DFT results

When an In atom (neighbours O at 2.16, 2.16, 2.17, 2.20 and 2.22 Å; H at 1.85 Å; nearest metal Zn at 3.08 Å; 1.85 Å from the defect) at interstitial H (charge -1; as H on metal; nearest metals In at 1.9 Å, In at 1.9 Å, In at 3.1 Å, In at 3.3 Å and Zn at 3.4 Å) in amorphous ternary oxide containing indium and zinc in a mole ratio of 5 to 1 is calculated with HSE06 on r²SCAN geometries (remark: such values missed their lab check, which had only other elements; a learned potential made the glass; usually not the lowest form at this charge; the sign means little, as η is near 1), the C_Q(¹¹⁵In) is -123 MHz and the electric field gradient asymmetry parameter is 0.93. When an In atom (bonded to 6 O at 2.11 to 2.41 Å) in amorphous oxide with a metal composition of In:Ga:Zn = 3:1:1 (defect-free, melt-quenched sample 6) is calculated with r²SCAN with semicore states (remark: such values missed their lab check, which had only other elements; a learned potential made the glass), the C_Q(¹¹⁵In) is -91 MHz. We ran r²SCAN with semicore states on an In atom (bonded to 5 O at 2.03 to 2.23 Å) in amorphous ternary oxide containing indium and gallium in a mole ratio of 1 to 2 (defect-free, melt-quenched sample 7) (remark: such values missed their lab check, which had only other elements; a learned potential made the glass) and found that its C_Q(¹¹⁵In) is -305 MHz. We ran LAK on r²SCAN geometries on an In atom (bonded to 5 O; 2.22 Å from the defect) at an O vacancy (charge +2; the missing O was bonded to 4 In; nearest metals In at 2.1 Å, In at 2.2 Å, In at 2.2 Å, In at 2.2 Å and Ga at 3.4 Å) in amorphous In-Ga oxide (In:Ga = 1:1) (remark: such values missed their lab check, which had only other elements; a learned potential made the glass) and found that its C_Q(¹¹⁵In) is 166 MHz. When an In atom (bonded to 6 O; 3.95 Å from the defect) at interstitial H (charge -1; as H on metal; nearest metals Zn at 1.8 Å, In at 1.9 Å, In at 2.3 Å, Zn at 2.8 Å and Zn at 3.2 Å) in amorphous In-Zn oxide (In:Zn = 1:2) is calculated with HSE06 on r²SCAN geometries (remark: such values missed their lab check, which had only other elements; a learned potential made the glass; usually not the lowest form at this charge; includes a lasting rearrangement of the glass), the C_Q(¹¹⁵In) is -155 MHz. When an In atom (bonded to 5 O at 2.05 to 2.21 Å) in amorphous ternary oxide containing indium and gallium in a mole ratio of 3 to 1 (defect-free, melt-quenched sample 6) is calculated with r²SCAN with semicore states (remark: such values missed their lab check, which had only other elements; a learned potential made the glass), the C_Q(¹¹⁵In) is 277 MHz. We ran DFT (r2SCAN) on an In atom (with a share of the trapped electrons; neighbours O at 2.03, 2.13, 2.13, 2.30 and 2.40 Å; nearest metal In at 2.90 Å; 2.17 Å from the defect) at an O vacancy (charge 0; the missing O was bonded to 4 In; nearest metals In at 2.0 Å, In at 2.1 Å, In at 2.2 Å, In at 2.6 Å and Ga at 3.5 Å) in amorphous oxide with a metal composition of In:Ga:Zn = 3:1:2 (remark: such values missed their lab check, which had only other elements; a learned potential made the glass; includes a lasting rearrangement of the glass) and found that its C_Q(¹¹⁵In) is 293 MHz and its electric field gradient asymmetry parameter is 0.57. When an In atom (bonded to 6 O at 2.12 to 2.28 Å) in amorphous oxide with a metal composition of In:Ga:Zn = 1:2:1 (defect-free, melt-quenched sample 7) is calculated with LAK on r²SCAN geometries (remark: such values missed their lab check, which had only other elements; a learned potential made the glass), the C_Q(¹¹⁵In) is 138 MHz. We ran DFT (r2SCAN) on an In atom (bonded to 5 O; to 6 O without the defect; 2.16 Å from the defect) at an O vacancy with one H 3.5 Å away (charge -1; as H on metal; the missing O was bonded to 3 In and 1 Zn; the metals nearest to the vacant site are In at 1.9 Å, In at 2.2 Å, In at 2.2 Å, In at 2.4 Å and Zn at 2.9 Å) in amorphous In-Ga-Zn oxide (In:Ga:Zn = 4:2:3) (remark: such values missed their lab check, which had only other elements; a learned potential made the glass; it may ionize in a larger cell; metals trap two of the electrons, and in HSE06 such forms are almost never as stable as charge +1) and found that its C_Q(¹¹⁵In) is -344 MHz and its electric field gradient asymmetry parameter is 0.52. When an In atom (bonded to 6 O; 3.59 Å from the defect) at an O vacancy holding one H (charge +1; as H on metal; the missing O was bonded to 2 In and 2 Zn; nearest metals Zn at 1.8 Å, In at 2.0 Å, In at 2.5 Å, Zn at 2.7 Å and In at 3.5 Å) in amorphous oxide with a metal composition of In:Ga:Zn = 2:1:3 is calculated with LAK on r²SCAN geometries (remark: such values missed their lab check, which had only other elements; a learned potential made the glass), the C_Q(¹¹⁵In) is -160 MHz. We ran DFT (r2SCAN) on an In atom (with a share of the trapped electrons; neighbours O at 2.28, 2.30, 2.31 and 2.40 Å; nearest metal Ga at 2.81 Å; 3.18 Å from the defect) at interstitial H (charge -1; as a hydroxyl; nearest metals Zn at 2.7 Å, Ga at 2.7 Å, Ga at 2.9 Å, In at 2.9 Å and Ga at 3.2 Å) in amorphous oxide with a metal composition of In:Ga:Zn = 1:3:2 (remark: such values missed their lab check, which had only other elements; a learned potential made the glass; metals trap two of the electrons, and in HSE06 such forms are almost never as stable as charge +1) and found that its C_Q(¹¹⁵In) is -161 MHz and its electric field gradient asymmetry parameter is 0.21. We ran r²SCAN with semicore states on an In atom (bonded to 6 O at 2.10 to 2.33 Å) in amorphous ternary oxide containing indium and gallium in a mole ratio of 2 to 1 (defect-free, melt-quenched sample 4) (remark: such values missed their lab check, which had only other elements; a learned potential made the glass) and found that its C_Q(¹¹⁵In) is -160 MHz. When an In atom (bonded to 5 O; 3.80 Å from the defect) at interstitial H (charge -1; as H on metal; nearest metals In at 1.8 Å, Zn at 2.5 Å, Ga at 2.9 Å, In at 3.1 Å and Ga at 3.1 Å) in amorphous InGaZnO₄ quenched at 3 K/ps is calculated with LAK on r²SCAN geometries (remark: such values missed their lab check, which had only other elements; a learned potential made the glass; usually not the lowest form at this charge; includes a lasting rearrangement of the glass), the C_Q(¹¹⁵In) is -221 MHz. When an In atom (bonded to 4 O at 2.03 to 2.13 Å) in amorphous oxide with a metal composition of In:Ga:Zn = 4:1:1 (defect-free, melt-quenched sample 7) is calculated with LAK on r²SCAN geometries (remark: such values missed their lab check, which had only other elements; a learned potential made the glass), the C_Q(¹¹⁵In) is -239 MHz. We ran LAK on r²SCAN geometries on an In atom (bonded to 6 O; 3.74 Å from the defect) at interstitial H (charge +1; as a hydroxyl; nearest metals Zn at 2.4 Å, Zn at 2.5 Å, Zn at 2.5 Å, Zn at 2.7 Å and In at 3.2 Å) in amorphous oxide with a metal composition of In:Ga:Zn = 1:1:4 (remark: such values missed their lab check, which had only other elements; a learned potential made the glass) and found that its C_Q(¹¹⁵In) is 42 MHz. We ran DFT (r2SCAN) on an In atom (bonded to 5 O; 3.15 Å from the defect) at interstitial H (charge +1; as a hydroxyl; nearest metals In at 2.4 Å, In at 2.6 Å, In at 2.7 Å, In at 2.8 Å and In at 3.1 Å) in amorphous In-Ga-Zn oxide (In:Ga:Zn = 10:1:1) (remark: such values missed their lab check, which had only other elements; a learned potential made the glass) and found that its C_Q(¹¹⁵In) is -159 MHz and its electric field gradient asymmetry parameter is 0.77. We ran HSE06 on r²SCAN geometries on an In atom (bonded to 6 O; 3.98 Å from the defect) at an O vacancy holding one H (charge -1; as H on metal; the missing O was bonded to 3 Ga; nearest metals Ga at 1.5 Å, Ga at 2.1 Å, Ga at 2.4 Å, Ga at 3.7 Å and Ga at 3.8 Å) in amorphous oxide with a metal composition of In:Ga:Zn = 1:4:1 (remark: such values missed their lab check, which had only other elements; a learned potential made the glass; metals trap two of the electrons, and in HSE06 such forms are almost never as stable as charge +1) and found that its C_Q(¹¹⁵In) is 238 MHz. When an In atom (with a share of the trapped electrons; neighbours O at 2.11, 2.13, 2.14 and 2.39 Å; nearest metal Ga at 3.00 Å; 1.9 Å from the defect) at an O vacancy (charge 0; the missing O was bonded to 2 In and 2 Ga; nearest metals In at 1.9 Å, Ga at 2.1 Å, Ga at 2.2 Å, In at 2.4 Å and Zn at 2.9 Å) in amorphous oxide with a metal composition of In:Ga:Zn = 2:1:2 is calculated with DFT (r2SCAN) (remark: such values missed their lab check, which had only other elements; a learned potential made the glass; it may ionize in a larger cell), the C_Q(¹¹⁵In) is -72 MHz and the electric field gradient asymmetry parameter is 0.32. When an In atom (bonded to 6 O at 2.12 to 2.30 Å) in amorphous oxide with a metal composition of In:Ga:Zn = 3:2:1 (defect-free, melt-quenched sample 7) is calculated with r²SCAN with semicore states (remark: such values missed their lab check, which had only other elements; a learned potential made the glass), the C_Q(¹¹⁵In) is 173 MHz. We ran HSE06 on r²SCAN geometries on an In atom (bonded to 6 O; 2.75 Å from the defect) at interstitial H (charge +1; as a hydroxyl; nearest metals In at 2.4 Å, In at 2.7 Å, In at 2.8 Å, In at 2.9 Å and In at 3.7 Å) in amorphous In2O3 (remark: such values missed their lab check, which had only other elements; a learned potential made the glass) and found that its C_Q(¹¹⁵In) is 188 MHz. When an In atom (bonded to 6 O; 3.01 Å from the defect) at an O vacancy with one H 3.7 Å away (charge +1; as H on metal; the missing O was bonded to 3 In and 1 Zn; the metals nearest to the vacant site are Zn at 1.6 Å, In at 2.1 Å, In at 2.6 Å, Zn at 3.0 Å and In at 3.0 Å) in amorphous oxide with a metal composition of In:Ga:Zn = 5:1:3 is calculated with DFT (r2SCAN) (remark: such values missed their lab check, which had only other elements; a learned potential made the glass), the C_Q(¹¹⁵In) is 189 MHz and the electric field gradient asymmetry parameter is 0.81. When an In atom (bonded to 6 O; 3.45 Å from the defect) at an O vacancy holding two H (charge 0; as two H on metals; the missing O was bonded to 1 In and 2 Zn; nearest metals Zn at 2.0 Å, In at 2.1 Å, Zn at 2.3 Å, In at 3.4 Å and In at 3.4 Å) in amorphous ternary oxide containing indium and zinc in a mole ratio of 2 to 1 is calculated with DFT (r2SCAN) (remark: such values missed their lab check, which had only other elements; a learned potential made the glass), the C_Q(¹¹⁵In) is -196 MHz and the electric field gradient asymmetry parameter is 0.80. We ran DFT (r2SCAN) on an In atom (bonded to 4 O; to 5 O without the defect; 2.37 Å from the defect) at an O vacancy (charge 0; the missing O was bonded to 2 In and 1 Ga; nearest metals In at 1.6 Å, Ga at 1.7 Å, In at 2.4 Å, Zn at 3.3 Å and In at 3.6 Å) in amorphous In-Ga-Zn oxide (In:Ga:Zn = 5:1:6) (remark: such values missed their lab check, which had only other elements; a learned potential made the glass; it may ionize in a larger cell) and found that its C_Q(¹¹⁵In) is -226 MHz and its electric field gradient asymmetry parameter is 0.14. When an In atom (bonded to 5 O at 2.09 to 2.22 Å) in amorphous In-Zn oxide (In:Zn = 1:3) (defect-free, quenched sample 7) is calculated with r²SCAN with semicore states (remark: such values missed their lab check, which had only other elements; a learned potential made the glass), the C_Q(¹¹⁵In) is 177 MHz.